P-4m2 AlInAs2(001) [zincblende (100)] on I4mm Pb2ZrTiO6(110) [perovskite (100)]; r2SCAN+rVV10; work of interfacial separation: 1.69 J m⁻²; shortest interfacial contact distance: 1.83 Å; interface dipole (ID): 1.82 eV
Ba4RhP (C2/m); r2SCAN+rVV10; net magnetic moment μ: 0.0 μ_B/atom
orthorhombic Y₂W₃O₁₂, W_Y center, under the most favorable growth conditions for the defect; r2SCAN with HSE06 band edges (remark: further charges may be stable); charge-state +3 formation energy (EF at the VB maximum): -6.58 eV; charge-state +2 formation energy (EF at the VB maximum): -4.54 eV; charge-state +1 formation energy (EF at the VB maximum): -1.50 eV; charge-state 0 formation energy (EF at the VB maximum): 2.45 eV
film of BiF₃(010) on SiC₂N₄(100); r2SCAN+rVV10 with HSE06 band edges (remark: this method missed its lab check); CBO (film relative to the substrate): -2.25 eV
CeHf₇O₁₆ (P1); GW (G0W0 from r2SCAN); calculated SOC-corrected band gap: 3.82 eV
TeSeO4 (Cc), Nb on Te's site, in the growth that favours it most; r2SCAN with HSE06 band edges; formation energy (EF = Eg/2): 1.14 eV
Fe₃Ir (P4/mmm), recoil-free γ-ray resonance absorption by iridium-193; r2SCAN meta-GGA; Ir quadrupole splitting: 0.69 mm/s; EFG tensor eigenvalue Vzz for Ir: 4.48 ×10²¹ V/m²; EFG asymmetry parameter η at the Ir site: 0.00
HgZn3O4 (Pmn21); GW (G0W0 from HSE06); calculated minimum direct band gap: 2.09 eV; calculated SOC-corrected band gap: 2.07 eV; calculated spin-orbit-corrected direct band-gap energy: 2.07 eV